1. cubic CuPt₇ [Fm3̄m]: DFT-LDA D(E) averaged from about 0.4 eV below to about 0.4 eV above EF 1.115 states/eV per atom
2. cubic AuIn₂ [Fm3̄m], Ga incorporated on the In sublattice (Ga_In), 1 in 16: HSE (remark: doubtful) D(E) averaged from about 0.4 eV below to about 0.4 eV above EF 0.277 states/eV per atom
3. monoclinic Au₆HgInMg₄ [P2/m]: r²SCAN+SOC D(E) averaged from about 0.4 eV below to about 0.4 eV above EF 0.248 states/eV per atom
4. cubic Au₄GeSb₃ [Pm3̄m], neutral antisite Sb on the Ge sublattice (Sb_Ge), 32-atom cell: v2-sregTM D(E) averaged from about 0.4 eV below to about 0.4 eV above EF 0.457 states/eV per atom
5. YZnGa2 [P4/mmm]: GGA-PBEsol D(E) averaged from about 0.4 eV below to about 0.4 eV above EF 0.340 states/eV per atom
6. tetragonal Ga₂LaSc [P4/mmm]: MS-B86bl D(E) averaged from about 0.4 eV below to about 0.4 eV above EF 0.613 states/eV per atom
7. tetragonal Fe₆Ni₂PdPt [P4mm], Cr incorporated on the Fe sublattice (Cr_Fe) (site 3 of 6), 16.7% Cr: r²SCAN D(E) averaged from about 0.4 eV below to about 0.4 eV above EF 0.717 states/eV per atom, spin polarization around the Fermi energy -23.01 %, cell spin magnetic moment 19.93 μ_B, largest single-site spin moment (m_max) 3.239 μ_B
8. Nb10Sn7 [P-31m], Cd substituting for Sn (6-fold site), 1 in 14: rev-vdW-DF2 D(E) averaged from about 0.4 eV below to about 0.4 eV above EF 0.623 states/eV per atom
9. triclinic MoS₈V₃ [P1]: DFT-LDA D(E) averaged from about 0.4 eV below to about 0.4 eV above EF 0.542 states/eV per atom, spin polarization around the Fermi energy -10.24 %, largest single-site spin moment (m_max) 0.883 μ_B
10. WGe2 [Cmcm]: TASK D(E) averaged from about 0.4 eV below to about 0.4 eV above EF 0.321 states/eV per atom
11. tetragonal NbO₆Sr₂Ta [P4/mmm], neutral vacant Ta site (Va_Ta), 40-atom cell: HSE D(E) averaged from about 0.4 eV below to about 0.4 eV above EF 0.130 states/eV per atom
12. W4Ni3 [P1]: r²SCAN D(E) averaged from about 0.4 eV below to about 0.4 eV above EF 0.875 states/eV per atom
13. triclinic AsGa₂In₄N₅ [P1]: HSE D(E) averaged from about 0.4 eV below to about 0.4 eV above EF 0.056 states/eV per atom
14. tetragonal NbRhZr₂ [P4/mmm]: r²SCAN D(E) averaged from about 0.4 eV below to about 0.4 eV above EF 0.944 states/eV per atom
15. tetragonal Cu₃Pt₂ [P4/mmm], Fe incorporated on the Cu sublattice (Fe_Cu) (site 2 of 4), 16.7% Fe: SCAN D(E) averaged from about 0.4 eV below to about 0.4 eV above EF 0.525 states/eV per atom, spin polarization around the Fermi energy -15.84 %, cell spin magnetic moment 3.968 μ_B, largest single-site spin moment (m_max) 3.326 μ_B
16. cubic CdCo₃N [Pm3̄m], O incorporated on the N sublattice (O_N), 12.5% O: GGA-PBEsol D(E) averaged from about 0.4 eV below to about 0.4 eV above EF 1.034 states/eV per atom, spin polarization around the Fermi energy -44.52 %, cell spin magnetic moment 24.57 μ_B, largest single-site spin moment (m_max) 1.076 μ_B
17. tetragonal Pd₂Pt₅Zn [I4/mmm], Al incorporated on the Pt sublattice (Al_Pt) (next to 8 Pt and 4 Zn), 1 in 25: BLYP D(E) averaged from about 0.4 eV below to about 0.4 eV above EF 0.916 states/eV per atom
18. monoclinic CaCoGa₄ [P2₁/m], Al incorporated on the Co sublattice (Al_Co), 1 in 4: r²SCAN D(E) averaged from about 0.4 eV below to about 0.4 eV above EF 0.394 states/eV per atom
19. CuNiP [F-43m]: HSE D(E) averaged from about 0.4 eV below to about 0.4 eV above EF 0.446 states/eV per atom
20. tetragonal Ni₆SiV [P4/mmm], Pt incorporated on the Ni sublattice (Pt_Ni) (next to 8 Ni and 4 Si), 4.17% Pt: r²SCAN+rVV10 (remark: doubtful: the average over energy may be far from the value at the Fermi level itself, and can even change the other way) D(E) averaged from about 0.4 eV below to about 0.4 eV above EF 0.780 states/eV per atom
21. monoclinic Ag₃Au₃HgMg₂ [Cm]: r²SCAN-L D(E) averaged from about 0.4 eV below to about 0.4 eV above EF 0.275 states/eV per atom
22. rhombohedral GeSb₂Te₄ (GST124) [R3̄m], I incorporated on the Te sublattice (I_Te) (next to 3 Ge and 3 Te), 1 in 16: revTPSS D(E) averaged from about 0.4 eV below to about 0.4 eV above EF 0.447 states/eV per atom
23. tetragonal AlCu₂Ti₃ [P4/mmm], Pt incorporated on the Cu sublattice (Pt_Cu), 1 in 8: DFT-LDA D(E) averaged from about 0.4 eV below to about 0.4 eV above EF 1.076 states/eV per atom
24. tetragonal CuGa₂Rh₄Zn [P4/mmm], neutral antisite Rh on the Zn sublattice (Rh_Zn), 32-atom cell: r²SCAN D(E) averaged from about 0.4 eV below to about 0.4 eV above EF 0.676 states/eV per atom